DFT results

crystal  symmetry  functional  V/N [Å3/atom]
Mg3Si2  P4/mbm  DFT (r2SCAN)  19.0
Pb2AcNaSeS3  Imm2  SevenNet-l3i5 (machine-learned potential)  27.8